GFN1-xTB (tight binding) predicts that Ga3Al3AsP5 in Cm has a longitudinal acoustic velocity (polycrystalline average) of 5.786 km s⁻¹, a polycrystalline transverse sound velocity of 3.264 km s⁻¹ and a θD from the mean sound velocity of 385.8 K.